- hexagonal Mo₈Al₃N₁₆ (space group No. 194): DFT (r2SCAN) formation energy per atom -0.69 eV/atom
- Be2AlPN4 (space group Pmn21): r2SCAN+rVV10 formation energy per atom -1.36 eV/atom